| compound | space group | method | result |
|---|---|---|---|
| AuLaBa | I4mm | r²SCAN | average Bader volume of Ba 34.8 Å3; average Bader volume of La 37.9 Å3; average Bader volume of Au 38.5 Å3 |
| PtNiV | Pmmn | r²SCAN | average Bader volume of V 9.3 Å3; average Bader volume of Ni 12.0 Å3; average Bader volume of Pt 17.4 Å3 |